1. Hf1 N1 Zr1 in Cmmm, [010] axis strained by +2%, remaining dimensions unchanged: GGA-PBEsol calculated electronic band gap 0.00 eV
2. Ta2O5 in Cmmm: mBJ (remark: doubtful) orientationally averaged effective hole mass (harmonic average) 2.801 m0
3. rutile germanium dioxide, under biaxial strain of +0.8% in the (001) plane: GGA-PBEsol calculated lowest direct band-gap energy E_dir 1.920 eV; vs experimental value: unstrained GeO2 (rutile, P42/mnm): band gap = 4.68 eV
4. Mo1 Ta1 in Cmmm: GGA-PBEsol unit cell dimension a 3.196 Å, lattice parameter b 4.616 Å, cell length c 4.433 Å, theoretical density 14.06 g/cm3, average nearest-neighbour interatomic distance 2.732 Å
5. N4 Nb1 Ti3 in Pm-3m: vdW-DF-C09 formation enthalpy -2.10 eV per atom
6. Ga1 In3 S1 Se3 in P3m1, +2.4% [11-20] uniaxial strain: PBE+D3(BJ) (remark: doubtful: the gap is so narrow that the bands may be inverted) electron effective mass m* 0.07 m0
7. WMo2 in P-3m1, -1.2% uniaxial strain along [0001]: EAM (force field) (remark: without LO-TO splitting) top zone-centre optical mode 254 cm⁻¹
8. Ag1 Al1 O1 Se1 in R3m: PBE+D3(BJ) theoretical density 5.685 g/cm3, average nearest-neighbour interatomic distance 2.318 Å, unit cell dimension a 2.950 Å, cell length c 26.73 Å, average distance from the Ag site to its 3 nearest neighbors 2.950 Å